Within PBE0-D3(BJ)//ωB97X-D3(BJ), gaseous Co(SiClF2)(tmeda)Cl (tmeda: tetramethylethylenediamine) is found to have an energy of the S = 1/2 state relative to the S = 3/2 state of 51.5 kJ/mol.